{"formula": "Ni5Si", "sg": "P-62m, No. 189", "xc": "HISS", "electronic density of states near the Fermi level (within about 0.4 eV) [states/eV per atom]": 0.624}
{"formula": "LaPt2PdSi2", "sg": "P-3m1, No. 164", "xc": "HSEsol", "electronic density of states near the Fermi level (within about 0.2 eV) [states/eV per atom]": 0.374}
{"formula": "Zr2GaSb3", "sg": "P-4m2, No. 115", "case": "Nb on the Zr site, 1 in 8", "xc": "HSE06 hybrid DFT", "remark": "doubtful: it includes the strain energy of another functional's geometry", "substitution energy [eV]": 0.98}
{"formula": "CaSb2F12", "sg": "C2", "xc": "SevenNet-l3i5+D3(BJ) (machine-learned potential)", "remark": "without LO-TO splitting", "top zone-centre optical mode [cm⁻¹]": 685}
{"formula": "MoMn2Ga", "sg": "Fm-3m, No. 225", "case": "(110) face, 4.1 Å film", "xc": "PBEsol+DMFT", "long-time d-shell moment in the paramagnet (maximum over sites) [μB]": 3.335, "max. d-shell μ_inst [μB]": 3.542}
{"formula": "NbAu2Ag", "sg": "R3m, No. 160", "xc": "DFT (PBEsol)", "heat of formation [eV per atom]": -0.04}
{"formula": "WTiMo2S8", "sg": "Pmm2, No. 25", "case": "Sc on the Mo site (site 2 of 2), 1 in 4", "xc": "r²SCAN+D3(BJ)", "substitution energy [eV]": -0.72}
{"formula": "beta1-Cu3Al", "case": "Rh on the Cu site (next to 8 Cu), 1 in 24", "xc": "r2SCAN meta-GGA", "cell parameter a [Å]": 5.794, "mean distance between the dopant and its 8 nearest neighbours [Å]": 2.583, "relative variation of the volume per atom [%]": 0.549}